gas-phase reaction Sc(OAc)3 → Sc(OAc)2 + OAc by a collision-limit estimate on PBE0-D3(BJ) (remark: not checked against measurements) -> log10 of the upper-bound first-order rate constant (s⁻¹) in the high-pressure limit at 200 °C -39.0, log10 of the upper-bound first-order rate constant (s⁻¹) in the high-pressure limit at 300 °C -28.8, log10 of the upper-bound first-order rate constant (s⁻¹) in the high-pressure limit at 400 °C -21.5
cubic Y2O3, defect pair of the O self-interstitial and the O self-interstitial, charge +1, spin 1/2, about C1 symmetry, nucleus: O with 4 Y at 2.22 to 2.35 Å, 2.95 Å from the atom with the most spin by DD-PBE0 on HSE06 geometries -> ¹⁷O Fermi contact term -2.25 MHz, ¹⁷O dipolar hyperfine coupling T (A∥ = a_iso + 2T) -2.72 MHz, oxygen-17 quadrupole coupling constant (QCC) 0.79 MHz, spin density integrated over the atom's Voronoi cell 0.014 electrons
solid Fe(C11H16N)2 (C11H16N has SMILES c1cc[c-](CN2CCCCC2)c1), molecular crystal, space group P21/c, 2 formula units per primitive cell by rev-vdW-DF2 (remark: this method missed its lab check on differences between like compounds; this functional's sublimation energies depend on the pseudopotentials) -> static sublimation energy without vibrational contributions 154.1 kJ/mol, sublimation enthalpy ΔH_sub at 298 K 149.8 kJ/mol, negative of the intermolecular lattice energy 158.7 kJ/mol, negative of the intramolecular strain energy in the crystal -4.6 kJ/mol
Mo(CH2CHCH2)4 on CH2CHCH2/Mo(110) at a precoverage of 2.9 CH2CHCH2/nm², surface cell area 1.75 nm² by r²SCAN+rVV10//rev-vdW-DF2 (remark: the same calculation in rev-vdW-DF2 missed its lab check on clean surfaces; the layer rearranges into a higher form than its reference, and a lower one may exist; the search may have missed a lower arrangement of the layer; it binds differently on the clean surface) -> change in E_ads with respect to the pristine surface (positive = less strongly bound) 1.73 eV
Sb2Te3, primary knock-on tellurium atom, tetradymite structure, 6-fold coordinated by Sb, 140-atom supercell at 0 K, r2SCAN+rVV10 lattice constants, recoil ~3° from [10-10] and 36° from a bond direction, impact parameter 1.9 Å with the Sb atom 2.6 Å ahead, single trajectory at 10.9 eV recoil energy by r²SCAN molecular dynamics -> PKA displacement magnitude Δr(t = 883.09 fs) 0.16 Å
gas-phase dissociative ionization e⁻ + SnMe3(NHMe) → SnMe3⁺ + NHMe + 2 e⁻ by CCSD(T)//ωB97X-D3(BJ) (remark: not checked against measurements) -> thermodynamic energy threshold E_thr at 0 K 9.41 eV
fluorinated monoclinic HfO2(001), with 7.6 bridging F per nm², then modified (added HF: 0.9 per nm²), recoil ejection of F from the surface, outward normal impulse on an outermost fluorine atom bound to 1 surface hafnium atom, 1.06 nm² simulation cell at 0 K by HSE06 on r²SCAN geometries (remark: not checked against measurements) -> frozen-geometry removal energy E_rem of neutral F 7.04 eV
non-crystalline In–Ga–Zn oxide with [In]:[Ga]:[Zn] = 1:4:1, O atom (bonded to 3 Ga at 1.80 to 2.06 Å), defect-free, melt-quenched sample 7 by DFT (r2SCAN) (remark: such values missed their lab check; a learned potential made the glass) -> NQCC C_Q for ¹⁷O 5.09 MHz, ηQ 0.66
product complex of the gas-phase ligand exchange Hf(N(CH3)2)4 + AlH(CH3)2 → HfH(N(CH3)2)3 + Al(N(CH3)2)(CH3)2, spin singlet by ωB97M-V//ωB97X-D3(BJ) (remark: not checked against measurements) -> H(298 K) − ΣH(free reactants, 298 K) -168.0 kJ/mol
1,5-cyclooctadiene* + O* → cyclo[CCH2CH2CHCHCH2CH2CH]* + OH* over Ir(100), cod: 1,5-cyclooctadiene by harmonic transition-state theory on rev-vdW-DF2 (remark: this method missed its lab check on barriers) -> log10(kf/s⁻¹) at 200 °C, per site at unit coverages 6.1, log10(kf/s⁻¹) at 300 °C, per site at unit coverages 7.2, log10(kf/s⁻¹) at 400 °C, per site at unit coverages 8.1, log10 kb (s⁻¹ per site, unit coverages) at 300 °C 4.7
amorphous indium-zinc oxide (1:3 In:Zn), Zn atom (bonded to 4 O; 3.49 Å from the defect) at an O vacancy holding two H (charge 0; as two H on metals; the missing O was bonded to 3 In and 1 Zn; nearest metals In at 1.7 Å, Zn at 2.3 Å, In at 2.4 Å, In at 2.7 Å and In at 3.6 Å) by DFT (r2SCAN) (remark: such values missed their lab check; a learned potential made the glass) -> C_Q (e²qQ/h) of ⁶⁷Zn 25.6 MHz, ηQ 0.29
initial complex formed between ScCl2F and HF in the gas phase before protolytic cleavage to ScClF2 and HCl, spin singlet by ωB97M-V//ωB97X-D3(BJ) (remark: not checked against measurements) -> H(298 K) − ΣH(free reactants, 298 K) -76.7 kJ/mol